Simulation summary

formula  system  method  remark  result
interstitial Na in amorphous Si<sub>2</sub>N<sub>2</sub>O  q = +1 e, Fermi level in mid-gap, arithmetic mean over the global-minimum sites of the cells  r²SCAN+rVV10 on r²SCAN geometries  not checked against measurements; a learned potential made the glass; the guest binds to a flaw of the glass in some cells  solution energy with respect to elemental bulk Na -1.51 eV; solution energy relative to an isolated Na atom -2.65 eV
isolated Ru atom dissolved interstitially in an amorphous Si-rich SiN:H dielectric (H atomic fraction 13%)  q = +4 e, Fermi level in mid-gap, arithmetic mean over the global-minimum sites of the cells  r²SCAN+rVV10 on r²SCAN geometries  not checked against measurements; the glass is a bond-switching model  solution energy with respect to elemental bulk Ru 6.51 eV; solution energy relative to an isolated Ru atom -0.16 eV